DFT results

LDA (VWN) run on NaAgLi2S2 (P-4m2, #115) (remark: doubtful: it includes the strain energy of another functional's geometry) finished: mixing enthalpy with respect to F-43m NaLiS and F-43m AgLiS = 5.493 meV per atom